First-principles data

| Crystal | System | Method | Length of the Ga–O bond to the leaving group [angstrom] | Imag. freq. (abs. value) [1/cm] |
|---|---|---|---|---|
| transition state in the aqueous cleavage of the Ga-O bond of Ga(OH)2(H2O)-OSn(OH)3 (a cluster model of an oxide of In, Ga, Zn or Sn, such as IGZO or ITO) by acid hydrolysis with H3O⁺ | 3 further explicit waters, etchant at 1 mol/L, hydrolysis; at this point: Ga-O breaks and H transfer | B3LYP-D4/C-PCM | 2.594 | 94 |